Compound, Space group, Case, Theory, Wire-grid extinction ratio at 365 nm [dB], Wire-grid transmittance at 365 nm [%]
Y4SbTe3, "R-3m, rhombohedral", -, "Meep, on r2SCAN", 14.2, 72
face-centered cubic Pt, -, -, "Meep, on r2SCAN", 26.1, 72
Ag2MgSnS4 (silver magnesium tin sulfide), "P-42m, tetragonal", -, "Meep, on r2SCAN with the gap of HSE06", 5.3, 84
InRuO4 (indium ruthenium oxide), "P2/c, monoclinic", -, "Meep, on r2SCAN with the gap of HSE06", 13.0, 72
Ca11Cd4In9 intermetallic, "Cmmm, orthorhombic", -, "Meep, on r2SCAN", 20.6, 65
PrNdTe (praseodymium neodymium telluride), "I4/mmm, tetragonal", -, "Meep, on r2SCAN", 16.5, 66
HfTiAl, P63/mmc, -, "Meep, on r2SCAN", 29.4, 66
Co(SO4)F, "P-1, triclinic", "gap: G0W0, wavelength: 365, period: 100, width: 30, height: 150", "Meep, on r2SCAN+rVV10 with the gap of VASP's G₀W₀@r2SCAN", 7.5, 64